Simulation summary

crystal; case; functional; remark; in-plane lattice constant along armchair [Å]; lattice parameter (zigzag) [Å]; vertical distance between the topmost and bottommost atoms [Å]; polar displacement of the metal atoms along the armchair direction [Å]; in-plane component of the 2D polarization [pC/m]; V(top vacuum) − V(bottom vacuum) [V]
monolayer PbGeTe2 in the SnS structure, Ge and Te on top, Pb and Te at the bottom; relaxed from a polar start; DFT (PBEsol); not checked against measurements; 4.531; 4.368; 3.09; 0.241; 221; -0.587